Calculated properties

When Mn<sub>7</sub>P<sub>6</sub>O<sub>24</sub> (P-1) (temperature: 300) is calculated with Boltzmann equation in PET-OMat, on a structure that the potential relaxed and DFT didn't (remark: without scattering by spins), the lattice thermal conductivity along b at 300 K by the Boltzmann equation in a learned potential is 0.99 W/(m K) and the lattice thermal conductivity along c at 300 K by the Boltzmann equation in a learned potential is 0.93 W/(m K).
We ran HSE06 on Ag<sub>5</sub>YBa<sub>2</sub>Se<sub>6</sub> (C2/m) and found that its computed least direct gap is 2.03 eV.